According to transition-state theory on r2SCAN+rVV10, the etch step (*Si)SiCl3 + HCl(g) → *SiH + SiCl4(g) (HCl breaking the last Si-Si back bond; once the site has reacted with 2 HCl) on Si(100)-(2×1), with one H on each dimer atom (1.18 nm² cell) (remark: this method missed its lab check on barriers; a lower path may exist; other bonds change too) has a log10 r (r in s⁻¹ per free site) from the gas phase at 1 Torr, 25 °C of -31.3, a log10 r (r in s⁻¹ per free site) from the gas phase at 1 Torr, 250 °C of -16.6, a log10 r (r in s⁻¹ per free site) from the gas phase at 1 Torr, 600 °C of -8.6, a log10 of the surface reaction rate constant in s⁻¹ at 25 °C, from the adsorbed state of -24.9 and a log10 of the surface reaction rate constant in s⁻¹ at 250 °C, from the adsorbed state of -9.3.
According to transition-state theory on ωB97M-V//r2SCAN+rVV10, the reaction O-WF5* + NH3 → O-WF4(NH2)* + HF (co-reactant's ligand exchange; following O-H* + WF6 → O-WF5* + HF; the grafted W is bonded to one O of the surface) on hydroxylated (101) surface of α-cristobalite SiO2, 4.9 OH nm⁻², all single silanols (1.63 nm² simulation cell) (remark: r2SCAN+rVV10 missed its lab check on barriers; a higher saddle may lie on the way; a lower path may exist; the products lie above the transition state) has a log10 r (r in s⁻¹ per free site), from the gas phase at 1 Torr and 100 °C of -5.7, a log10 r (r in s⁻¹ per free site), from the gas phase at 1 Torr and 200 °C of -4.3, a log10 r (r in s⁻¹ per free site), from the gas phase at 1 Torr and 300 °C of -3.4, a log10 r (r in s⁻¹ per free site), from the gas phase at 1 Torr and 400 °C of -2.7, a log10 of the surface reaction rate constant in s⁻¹, starting from the adsorbed state, at 100 °C of -3.3 and a log10 of the surface reaction rate constant in s⁻¹, starting from the adsorbed state, at 200 °C of 0.1.
According to transition-state theory on RPBE//r2SCAN+rVV10, the etch step (*Ge)2GeCl2 + HCl(g) → (*Ge)GeCl3 + *GeH (HCl breaking the Ge-Ge back bond; once the site has reacted with 1 Cl2) on Si0.5Ge0.5(100)(2×1) with one Cl per dimer atom (at a site where one Ge atom starts bonded to Cl at 2.14, Cl at 2.25, Ge at 2.43, Ge at 2.53 Å, 1.22 nm² cell) (remark: r2SCAN+rVV10 missed its lab check on barriers; includes the strain of a crowded layer; one random arrangement of the alloy) has a log10 r (r in s⁻¹ per free site) from the gas phase at 1 Torr, 25 °C of -17.6, a log10 r (r in s⁻¹ per free site) from the gas phase at 1 Torr, 250 °C of -8.5, a log10 r (r in s⁻¹ per free site) from the gas phase at 1 Torr, 600 °C of -3.6 and a log10 of the surface reaction rate constant in s⁻¹ at 25 °C, from the adsorbed state of -10.4.